| Compound | Symmetry | Method | Result |
|---|---|---|---|
| tetragonal InLi4Rh2Tl | P-4m2 | r²SCAN | states at Fermi level with spin-orbit coupling 0.34 per eV per atom |
| hexagonal Al3Hf2Mg | P6_3/mmc | r²SCAN | permittivity at 633 nm (ε1) 3.9; permittivity at 633 nm (ε2) 28 |